First-principles data

AgRbS$_4$Y$_2$ [Cmcm, no. 63] by r2SCAN+rVV10 → smallest splitting between the lowest and next conduction bands near the conduction band minimum 0.00 eV, effective electron mass m$_n$* in the direction of lowest mass 0.37 m_e, maximum directional electron effective mass 6.96 m_e, magnitude of the exchange splitting of the conduction band edge 0.00 eV, splitting between the lowest and next conduction bands at the conduction band minimum 0.08 eV, smallest energy separation to the next band among states near the valence band maximum 0.13 eV
rubidium yttrium cadmium sulfide RbYCdS₃ [Cmcm, No. 63] by r2SCAN+rVV10 → smallest splitting between the lowest and next conduction bands near the conduction band minimum 0.17 eV, effective electron mass m$_n$* in the direction of lowest mass 0.36 m_e, maximum directional electron effective mass 0.97 m_e, magnitude of the exchange splitting of the conduction band edge 0.00 eV, splitting between the lowest and next conduction bands at the conduction band minimum 0.36 eV, smallest energy separation to the next band among states near the valence band maximum 0.00 eV
ordered GaSe$_{0.5}$S$_{2.5}$ [P1, no. 1] by r2SCAN+rVV10 → smallest splitting between the lowest and next conduction bands near the conduction band minimum 0.70 eV, effective electron mass m$_n$* in the direction of lowest mass 0.37 m_e, maximum directional electron effective mass 2.81 m_e, magnitude of the exchange splitting of the conduction band edge 0.00 eV, splitting between the lowest and next conduction bands at the conduction band minimum 0.79 eV, smallest energy separation to the next band among states near the valence band maximum 0.07 eV
orthorhombic BiCrO$_3$ by r2SCAN+U+rVV10 → smallest splitting between the lowest and next conduction bands near the conduction band minimum 0.00 eV, effective electron mass m$_n$* in the direction of lowest mass 0.54 m_e, maximum directional electron effective mass 0.96 m_e, magnitude of the exchange splitting of the conduction band edge 0.00 eV, splitting between the lowest and next conduction bands at the conduction band minimum 0.18 eV, smallest energy separation to the next band among states near the valence band maximum 0.00 eV
CLi$_2$N$_2$ [I4/mmm, no. 139] by r2SCAN+rVV10 → smallest splitting between the lowest and next conduction bands near the conduction band minimum 1.83 eV, effective electron mass m$_n$* in the direction of lowest mass 0.54 m_e, maximum directional electron effective mass 2.61 m_e, magnitude of the exchange splitting of the conduction band edge 0.00 eV, splitting between the lowest and next conduction bands at the conduction band minimum 1.92 eV, smallest energy separation to the next band among states near the valence band maximum 0.00 eV
CdCsLaS$_3$ [Cmcm, no. 63] by r2SCAN+rVV10 → smallest splitting between the lowest and next conduction bands near the conduction band minimum 0.32 eV, effective electron mass m$_n$* in the direction of lowest mass 0.30 m_e, maximum directional electron effective mass 0.57 m_e, magnitude of the exchange splitting of the conduction band edge 0.00 eV, splitting between the lowest and next conduction bands at the conduction band minimum 0.52 eV, smallest energy separation to the next band among states near the valence band maximum 0.00 eV
rubidium neodymium copper sulfide RbNd₂CuS₄ [Cmcm, No. 63] by r2SCAN+rVV10 → smallest splitting between the lowest and next conduction bands near the conduction band minimum 0.00 eV, effective electron mass m$_n$* in the direction of lowest mass 0.31 m_e, maximum directional electron effective mass 2.12 m_e, magnitude of the exchange splitting of the conduction band edge 0.00 eV, splitting between the lowest and next conduction bands at the conduction band minimum 0.19 eV, smallest energy separation to the next band among states near the valence band maximum 0.00 eV
hexagonal NiO$_3$Sr by r2SCAN+U+rVV10 → smallest splitting between the lowest and next conduction bands near the conduction band minimum 0.00 eV, effective electron mass m$_n$* in the direction of lowest mass 1.24 m_e, maximum directional electron effective mass 1.93 m_e, magnitude of the exchange splitting of the conduction band edge 0.00 eV, splitting between the lowest and next conduction bands at the conduction band minimum 0.24 eV, smallest energy separation to the next band among states near the valence band maximum 0.25 eV
2H-CSi [P6$_3$mc, no. 186] by r2SCAN+rVV10 (remark: or more) → smallest splitting between the lowest and next conduction bands near the conduction band minimum 5.00 eV, splitting between the lowest and next conduction bands at the conduction band minimum 5.00 eV
Ca$_2$Ni$_3$O$_8$ [C2/m, no. 12] by r2SCAN+U+rVV10 → smallest splitting between the lowest and next conduction bands near the conduction band minimum 0.19 eV, effective electron mass m$_n$* in the direction of lowest mass 1.00 m_e, maximum directional electron effective mass 14.39 m_e, magnitude of the exchange splitting of the conduction band edge 0.00 eV, splitting between the lowest and next conduction bands at the conduction band minimum 0.39 eV, smallest energy separation to the next band among states near the valence band maximum 0.17 eV
Na2CN2 [C2/m] by r2SCAN+rVV10 → smallest splitting between the lowest and next conduction bands near the conduction band minimum 2.86 eV, effective electron mass m$_n$* in the direction of lowest mass 0.60 m_e, maximum directional electron effective mass 0.93 m_e, magnitude of the exchange splitting of the conduction band edge 0.00 eV, splitting between the lowest and next conduction bands at the conduction band minimum 2.97 eV, smallest energy separation to the next band among states near the valence band maximum 0.12 eV
ordered Cd$_{0.5}$Zn$_{0.5}$Se [P$\bar{4}$m2, no. 115] by r2SCAN+rVV10 → smallest splitting between the lowest and next conduction bands near the conduction band minimum 2.03 eV, effective electron mass m$_n$* in the direction of lowest mass 0.11 m_e, maximum directional electron effective mass 0.12 m_e, magnitude of the exchange splitting of the conduction band edge 0.00 eV, splitting between the lowest and next conduction bands at the conduction band minimum 2.12 eV, smallest energy separation to the next band among states near the valence band maximum 0.00 eV